| Formula | Symmetry | Method | Average volume per atom [Å³/atom] |
|---|---|---|---|
| ZrTi₂Ni₂Si₃ | Pm | DFT (PBEsol) | 14 |